Computed values

According to HSE06 + SOC, electrons as charge carriers in CaZn$_{7}$O$_{8}$ (P3m1) has a Seebeck coefficient at 300 K (doping 1e+18 per cm³) of -327 μV/K, a Seebeck coefficient at 300 K (doping 1e+19 per cm³) of -146 μV/K and a Seebeck coefficient at 300 K (doping 1e+20 per cm³) of -40 μV/K.

At the HSE06 + SOC level, electrons as charge carriers in Ba$_{2}$Ca$_{2}$Sb$_{2}$O (I4/mmm) shows a highest power factor over relaxation time (300 K) of 2.7 ×10¹⁰ W/(m K² s), a highest power factor over relaxation time (600 K) of 7.1 ×10¹⁰ W/(m K² s) and a highest power factor over relaxation time (900 K) of 12 ×10¹⁰ W/(m K² s).

According to r2SCAN+rVV10, Li$_{3}$LaTe$_{3}$ (R$\bar{3}$) has a mean phonon frequency (Li) of 280 cm-1, a mean phonon frequency (La) of 102 cm-1 and a mean phonon frequency (Te) of 88 cm-1.

According to r²SCAN, LiYF4 (I41/a) (at 300 K) has a cubic forces at classical thermal displacements percent of harmonic of 19, a four phonon percent of heat carrying phonons scattering of 7 and a tunnelling percent of conductivity of 9.